Computed values

Calculations on La6Hf10SnSe6S20 (space group C2/m) with r2SCAN meta-GGA yield a density of 6.27 g/cm³, an E_coh per atom of 5.76 eV per atom and a D(EF) of 0.292 per eV per atom.

Calculations on monoclinic MgZnWO5 (space group C2/m) with r2SCAN meta-GGA yield a calculated energy gap of 3.66 eV.